Simulation summary

Crystal  Theory  Formation energy relative to the atom in crystalline Si [eV]  Energy change in the hop [eV]
germanium diffusing via Si⁰–Si³⁺–O at the SiO<sub>2</sub>/Si(001) interface (model A, entry 37, Si–Si bond length 2.33 Å, Si–O–Si bond angle 143°)  PET-MAD (a learned potential)  3.60  1.67